Calculated properties

Crystal & Symmetry & Case & Theory & Result \\
\hline
Zr2NiSb3 & P-4m2, #115 & NSP calculation & r2SCAN meta-GGA & ρ 7.73 g/cm^3; cohesive energy of the solid 4.47 eV per atom; total DOS at the Fermi energy 0.58 per eV per atom \\
Rb3K2Mn3F12 & P2, #3 & - & r2SCAN+U & cell volume per atom 16 A^3/atom \\